First-principles data

We ran DFT (r2SCAN) on orthorhombic rubidium potassium platinum oxide RbKPt2O4 [Amm2] and found that its computed direct gap E_g^dir is 0.46 eV and its computed SOC-corrected band gap is 0.40 eV. We ran hybrid DFT (HSE06) on half-Heusler TbPdBi (remark: 4f levels left out) and found that its computed direct gap E_g^dir is 0.44 eV.